Σ29 (520)[001] symmetric tilt grain boundary in fcc Au / r2SCAN / shortest Au-Au distance: 2.70 Å